Computed values

ordered Hf<sub>0.5</sub>Zr<sub>0.5</sub>O<sub>2</sub> (Pc, #7), scandium–scandium defect pair (Sc<sub>Hf</sub>–Sc<sub>Hf</sub>), polar orthorhombic phase, Hf and Zr in alternate (001) planes, charge -1, spin 1/2, about C1 symmetry, nucleus: Zr with 7 O at 2.04 to 2.25 Å, 2.25 Å from the atom with the most spin by HSE (remark: this charge is never the stable one; the isotropic part is numerically unsure by about 3 MHz; the isotropic part lacks core polarization) => ⁹¹Zr Fermi contact term A<sub>iso</sub> 9.58 MHz
monoclinic ZrO<sub>2</sub>, hafnium–niobium defect pair (Hf<sub>Zr</sub>–Nb<sub>Zr</sub>), charge -1, spin 1, about C1 symmetry, nucleus: Zr with 7 O at 2.07 to 2.26 Å, 3.43 Å from the atom with the most spin by r²SCAN on HSE06 geometries (remark: hardly checked against measurements for such a metal; the isotropic part is numerically unsure by about 3 MHz; the isotropic part lacks core polarization; in a test radical the isotropic part was over 25% off the all-electron value) => ⁹¹Zr Fermi contact term A<sub>iso</sub> -2.85 MHz